Computed values

SmTiGe (space group P4/nmm) by r²SCAN => bulk modulus 84 GPa
Ti3Ta2MoB4 (space group Amm2) by r²SCAN => bulk modulus 237 GPa
GaTi8N4 (space group I4/m, #87) by r²SCAN => bulk modulus 181 GPa
NiAl31Bi16P16 (space group C2, #5) by r2SCAN+rVV10 => bulk modulus 66 GPa
CsCl-type NiIn by r²SCAN => bulk modulus 137 GPa
ScAuSi (space group P-6m2) by r²SCAN => bulk modulus 125 GPa
CaAlO(BO3) (space group Ccc2, #37) by r²SCAN => bulk modulus 94 GPa
CaNi4O8 (space group R-3m) by r2SCAN+U => bulk modulus 107 GPa
Zr4N3 (space group C2/m, #12) by GGA-PBEsol => bulk modulus 213 GPa
LiCaNi2Ge2 (space group P-3m1, #164) by r²SCAN => bulk modulus 80 GPa
Hf2NbTl (space group P4/mmm) by r²SCAN => bulk modulus 116 GPa
ZrTaZn6 (space group P4/mmm, #123) by r²SCAN => bulk modulus 124 GPa
Y12Co5Ga (space group Immm) by r²SCAN => bulk modulus 56 GPa
ZnMn2O4 (space group I41/amd, #141) by r2SCAN+U => bulk modulus 157 GPa; vs experiment: bulk modulus = 197 GPa
Sc5Sn (space group Cmmm, #65) by r²SCAN => bulk modulus 65 GPa
Hg3Cd8TaSe12 (space group P1, #1) by r2SCAN+rVV10 => bulk modulus 51 GPa
Cu2VO3(PO4) (space group Cc, #9) by r2SCAN+U+rVV10 => bulk modulus 66 GPa
MgHg2 (space group I4/mmm) by GGA-PBEsol => bulk modulus 55 GPa
Ca2Zn15Al2 (space group R-3m, #166) by r²SCAN => bulk modulus 80 GPa
Ti6PdSn (space group Pm-3, #200) by r²SCAN => bulk modulus 131 GPa
LaMgIn5 (space group P4/mmm, #123) by r²SCAN => bulk modulus 47 GPa
NaGa(SeO4)2 (space group C2/m) by r2SCAN+rVV10 => bulk modulus 51 GPa
ZrMoSb4 (space group Cm, #8) by r²SCAN => bulk modulus 94 GPa
yavapaiite-type SrGe(PO4)2 (space group C2/m, #12) by r²SCAN => bulk modulus 87 GPa